DFT results

r2SCAN+rVV10 gives the removal of one surface atom as HfBr4(g) on hydroxyl-terminated monoclinic-phase HfO2(001) carrying 7.6 bridging OH groups per nm², after 5.7 OH groups per nm² were each replaced by one Br (lateral cell area of 1.05 nm²) (remark: not checked against measurements; an upper bound) a removal energy (at the easiest site found, with any ligands taken from the surface) of 4.08 eV.
r2SCAN+rVV10 predicts that the removal of one surface atom as Mo(g) on Br-covered Mo(110) at a coverage of 4.8 Br atoms/nm², starting from the clean surface (lateral cell area of 0.84 nm²) (remark: not checked against measurements; an upper bound) has a removal energy (at the easiest site found, with any ligands taken from the surface) of 7.12 eV.
RPBE//r2SCAN+rVV10 gives the removal of one surface atom as H2O(g) on rearranged configuration of a-InGaZnO4 with surface OH after HCl adsorption at 6.9 molecules/nm² (lateral cell area of 1.16 nm²) (remark: not checked against measurements; a rebuilt layer, which a real surface needn't reach; an upper bound; one patch of a glass that a learned potential made) a removal energy (at the easiest site found, with any ligands taken from the surface) of 0.55 eV.
rev-vdW-DF2//r2SCAN+rVV10 predicts that the removal of one surface atom as NH3(g) on AlN(10-10) + 19.4 H/nm² (adsorbed on the bare surface) (lateral cell area of 0.93 nm²) (remark: not checked against measurements; a rebuilt layer, which a real surface needn't reach; an upper bound) has a removal energy (at the easiest site found, with any ligands taken from the surface) of 0.82 eV.
r2SCAN+rVV10 predicts that the removal of one surface atom as Ti(g) on TiN(100) + 8.4 O/nm² (adsorbed on the bare surface) (lateral cell area of 0.71 nm²) (remark: not checked against measurements; a rebuilt layer, which a real surface needn't reach; an upper bound; the slab may be too thin) has a removal energy (at the easiest site found, with any ligands taken from the surface) of 10.41 eV.
rev-vdW-DF2//r2SCAN+rVV10 predicts that the removal of one surface atom as Ru(g) on Br-covered Ru(0001) at a coverage of 5.3 Br atoms/nm², starting from the clean surface (lateral cell area of 0.76 nm²) (remark: not checked against measurements; an upper bound) has a removal energy (at the easiest site found, with any ligands taken from the surface) of 8.62 eV.
RPBE//r2SCAN+rVV10 gives the removal of one surface atom as Al(g) on O-covered Al(111) at a coverage of 4.8 O atoms/nm², starting from the clean surface (lateral cell area of 0.83 nm²) (remark: not checked against measurements; an upper bound) a removal energy (at the easiest site found, with any ligands taken from the surface) of 3.99 eV.
r2SCAN+rVV10 gives the removal of one surface atom as CF4(g) on F-substituted 4H-SiC(0001):OH (initially one OH per top-layer Si, 12.2 OH nm⁻² replaced) (lateral cell area of 0.98 nm²) (remark: not checked against measurements; a rebuilt layer, which a real surface needn't reach; an upper bound; on the hexagonally stacked one of this polytype's two terraces; the starting surface has a lower form) a removal energy (at the easiest site found, with any ligands taken from the surface) of 15.30 eV.
rev-vdW-DF2//r2SCAN+rVV10 gives the removal of one surface atom as SiF(g) on H-terminated Si(100)-(2×1), one H per dimer atom, after substituting F for 1.7 H per nm² (lateral cell area of 1.18 nm²) (remark: not checked against measurements; an upper bound) a removal energy (at the easiest site found, with any ligands taken from the surface) of 5.76 eV.
r2SCAN+rVV10 predicts that the removal of one surface atom as PtBr4(g) on Br-covered Pt(111) at a coverage of 7.5 Br atoms/nm², starting from the clean surface (lateral cell area of 0.80 nm²) (remark: not checked against measurements; a rebuilt layer, which a real surface needn't reach; an upper bound) has a removal energy (at the easiest site found, with any ligands taken from the surface) of 5.50 eV.
rev-vdW-DF2//r2SCAN+rVV10 gives the removal of one surface atom as InF3(g) on HF-adsorbed InP(110) (surface density 2.0 HF nm⁻², no preadsorbed species) (lateral cell area of 1.47 nm²) (remark: not checked against measurements; a rebuilt layer, which a real surface needn't reach; an upper bound) a removal energy (at the easiest site found, with any ligands taken from the surface) of 3.86 eV.
HSE06//r2SCAN+rVV10 gives the removal of one surface atom as SiCl3(g) on Si0.5Ge0.5(100)-(2×1), with one H on each dimer atom, after adsorbing 4.9 HCl per nm² (1.23 nm² cell) (remark: not checked against measurements; a rebuilt layer, which a real surface needn't reach; an upper bound; one random arrangement of the alloy) a removal energy (at the easiest site found, with any ligands taken from the surface) of 2.51 eV.
r2SCAN+rVV10 predicts that the removal of one surface atom as ZrCl4(g) on initially uncovered monoclinic-phase ZrO2 (-111) facet following adsorption of 6.8 HCl per square nanometre (lateral cell area of 1.33 nm²) (remark: not checked against measurements; a rebuilt layer, which a real surface needn't reach; an upper bound) has a removal energy (at the easiest site found, with any ligands taken from the surface) of 5.18 eV.
r2SCAN+rVV10 predicts that the removal of one surface atom as Cu(g) on initially bare Cu(111), after adsorbing 13.7 N per nm² (0.66 nm² cell) (remark: not checked against measurements; a rebuilt layer, which a real surface needn't reach; an upper bound) has a removal energy (at the easiest site found, with any ligands taken from the surface) of 4.18 eV.
RPBE//r2SCAN+rVV10 predicts that the removal of one surface atom as CF2(g) on clean C(100)-(2×1) surface of diamond, with symmetric dimers, after uptake of 11.9 F atoms/nm² (lateral cell area of 1.01 nm²) (remark: not checked against measurements; an upper bound; r2SCAN+rVV10's magnetism here may be an artefact) has a removal energy (at the easiest site found, with any ligands taken from the surface) of 6.28 eV.
RPBE//r2SCAN+rVV10 gives the removal of one surface atom as SiF4(g) on α-quartz SiO2(0001) with 9.7 geminal silanols per nm², after replacing 6.3 OH per nm² by F (1.44 nm² cell) (remark: not checked against measurements; an upper bound) a removal energy (at the easiest site found, with any ligands taken from the surface) of 1.97 eV.
r2SCAN+rVV10 predicts that the removal of one surface atom as SiCl4(g) on rearranged model of NH2- and NH-bearing amorphous Si3N4 with HCl adsorbed at an areal density of 3.4 nm⁻² (lateral cell area of 1.16 nm²) (remark: not checked against measurements; a rebuilt layer, which a real surface needn't reach; an upper bound; one patch of a glass that a learned potential made) has a removal energy (at the easiest site found, with any ligands taken from the surface) of 4.73 eV.
rev-vdW-DF2//r2SCAN+rVV10 predicts that the removal of one surface atom as GeBr4(g) on initially bare Ge(100), with buckled dimers (p(2×2)), after adsorbing 4.7 HBr per nm² (1.28 nm² cell) (remark: not checked against measurements; a rebuilt layer, which a real surface needn't reach; an upper bound) has a removal energy (at the easiest site found, with any ligands taken from the surface) of 3.54 eV.
RPBE//r2SCAN+rVV10 gives the removal of one surface atom as SiCl4(g) on rearranged form of bare C54-TiSi2(001), after adsorbing 11.5 Cl per nm² (lateral cell area of 1.57 nm²) (remark: not checked against measurements; a rebuilt layer, which a real surface needn't reach; an upper bound) a removal energy (at the easiest site found, with any ligands taken from the surface) of -0.03 eV.
r2SCAN+rVV10 predicts that the removal of one surface atom as NiI2(g) on initially clean NiSi(010) (Pnma setting, b the shortest axis) after adsorption of 10.6 I/nm² (lateral cell area of 1.13 nm²) (remark: not checked against measurements; a rebuilt layer, which a real surface needn't reach; an upper bound; the starting surface has a lower form) has a removal energy (at the easiest site found, with any ligands taken from the surface) of 2.57 eV.
HSE06//r2SCAN+rVV10 predicts that the removal of one surface atom as H2O(g) on hydroxylated α-Al2O3(0001) (15.3 nm⁻² bridging OH) with 5.8 nm⁻² adsorbed HCl (lateral cell area of 1.37 nm²) (remark: not checked against measurements; an upper bound) has a removal energy (at the easiest site found, with any ligands taken from the surface) of 1.09 eV.
RPBE//r2SCAN+rVV10 gives the removal of one surface atom as ZnBr2(g) on initially pristine wurtzite ZnO(10-10) with HBr adsorbed at 4.5 nm⁻² (lateral cell area of 1.34 nm²) (remark: not checked against measurements; an upper bound) a removal energy (at the easiest site found, with any ligands taken from the surface) of 1.82 eV.
r2SCAN+rVV10 predicts that the removal of one surface atom as Pd(g) on initially bare Pd(110), after adsorbing 14.0 Cl per nm² (0.86 nm² cell) (remark: not checked against measurements; a rebuilt layer, which a real surface needn't reach; an upper bound; its electronic state is in doubt; r2SCAN+rVV10's magnetism here may be an artefact) has a removal energy (at the easiest site found, with any ligands taken from the surface) of 4.91 eV.
r2SCAN+rVV10 predicts that the removal of one surface atom as H2O(g) on rearranged configuration of a-Ta2O5 with surface OH after HF adsorption at 1.6 molecules/nm² (lateral cell area of 1.27 nm²) (remark: not checked against measurements; an upper bound; one patch of a glass that a learned potential made) has a removal energy (at the easiest site found, with any ligands taken from the surface) of 1.04 eV.
rev-vdW-DF2//r2SCAN+rVV10 gives the removal of one surface atom as H2O(g) on initially bare bixbyite In2O3(111), after adsorbing 2.3 H per nm² (1.78 nm² cell) (remark: not checked against measurements; an upper bound; electrons probably enter the slab's conduction band, so it's sensitive to the cell and method) a removal energy (at the easiest site found, with any ligands taken from the surface) of 1.11 eV.